Within r2SCAN+D4, GaBSb2 (P-4m2, no. 115) is found to have an E_f of 0.20 eV/atom.
Within DFT-PBE, a sheet of SnBiSbTe4 (+3% uniaxial strain in its plane, at right angles to a shortest lattice vector, other dimensions held) is found to have a CBM effective mass of 0.11 m0.
Within BLYP, PbSnO3 (Pm-3m) (on the lattice of PbTiO3) (remark: doubtful) is found to have a hole conductivity effective mass (directional harmonic mean) of 0.668 m0.
ordered In0.25Ga0.5Al0.25P (Pm, no. 6) (-2% uniaxial strain along [001]) was studied in DFT-PBE, where its average volume per atom equals 21.9 A^3/atom.
Within GFN1-xTB (tight binding), HfCSi4N8 (Pm, no. 6) is found to have an average volume per atom of 11.0 A^3/atom.
Within MACE-MPA-0 (machine-learned potential), Mg3Cu4O7 (R3m, no. 160) is found to have a bulk modulus B of 121 GPa.
Within DFT-PBEsol, Sr2VSnS6 (P-3m1, no. 164) (at 3 GPa) is found to have a DOS near E_F (about ±0.2 eV) of 0.320 states/eV per atom, a degree of spin polarisation around E_F of 90.83 % and a highest spin moment of any atom of 1.038 μB.
Within PBE+D3(BJ), AgInCl4 (C2/m) (+0.75% biaxial strain in the (100) plane) is found to have a lattice parameter a of 11.77 Å, a cell length b of 3.847 Å, a lattice constant c of 6.865 Å, a crystal density of 3.987 g/cm3, a mean NN distance of 2.566 Å and a shortest In–neighbor distance in the first coordination shell of 2.480 Å.
Within DFT-PBE, ScAlO3 (R32) is found to have an E_f of -3.20 eV/atom.
A sheet of TiSSe was studied in DFT-PBEsol (remark: without LO-TO splitting), where its highest optical phonon frequency at Γ equals 372 1/cm.
TiWO5 (Amm2, no. 38) (-4.5% biaxial strain in the (100) plane) was studied in PET-OMat-S (machine-learned potential), where its strain-induced change in total energy equals 91.97 meV per atom and its average in-plane normal stress (+ tensile, − compressive) equals -27.41 GPa.
Within PET-OMat-S (machine-learned potential), NiAl7 (P-6m2) is found to have an average volume per atom of 15.5 A^3/atom.